Calculated properties

## HfO2 in Pca21, Ta on Hf's site next to interstitial H, charge -1, spin 1/2, about C1 symmetry, nucleus: Ta with 1 H at 1.82 Å and 7 O at 2.02 to 2.73 Å, part of the defect and with the most spin
PBEsol on HSE06 geometries results
remark: transition-metal guests' couplings missed their lab check; the electron may be partly the host's own; the orbital term is left out, and may be large; the isotropic part lacks core polarization
axial ¹⁸¹Ta hyperfine coupling b (A∥ = a + 2b): 53.1 MHz